According to N12, Pt substituting for Ir in ZnIrY [Cmcm] (1 in 12) has a density of states within about 0.4 eV of the Fermi level of 0.502 states/eV per atom.